Simulation summary

Formula & Space group & System & Functional & Theoretical lowest direct bandgap [eV] \\
\hline
LiS$_2$Y & I4$_1$/amd, tetragonal & (001) biaxial strain, ε = +1.6% & HSE & 2.944 \\
PbSi$_5$ & C2/m, monoclinic & - & ωB97X & 5.032 \\